| Crystal | Case | Theory | Remark | Initial-state Ga 1s binding-energy shift (relative to its element's mean in the defect-free film) [eV] | Initial-state Ga 1s binding-energy shift (relative to the same atom without the defect) [eV] |
|---|---|---|---|---|---|
| InGaZnO4 with an amorphous structure | Ga atom (bonded to 5 O; 3.89 Å from the defect) at an O vacancy holding one H (charge -1; as H on metal; the missing O was bonded to 2 In and 1 Ga; nearest metals In at 1.9 Å, In at 2.5 Å, Ga at 3.1 Å, Ga at 3.7 Å and Ga at 3.8 Å) | r2SCAN meta-GGA | not checked against measurements; a learned potential made the glass; it may ionize in a larger cell; metals trap two of the electrons, and in HSE06 such forms are almost never as stable as charge +1; without the cell's charged background, about 0.2 eV higher per unit of positive charge; with the core hole its sign may differ | 0.03 | -0.02 |